compound; system; method; remark; ¹¹⁹Sn isotropic hyperfine parameter [MHz]; anisotropic part (A∥ − a)/2 of the ¹¹⁹Sn hyperfine interaction [MHz]
rutile tin dioxide; Sc dopant on a Sn site, charge +1, spin 1, about C2v symmetry, nucleus: Sn with 6 O at 2.00 to 2.18 Å, 2.18 Å from the atom with the most spin, mean of 2 alike; r2SCAN on HSE06 geometries; the isotropic part lacks core polarization; 68.8; 2.31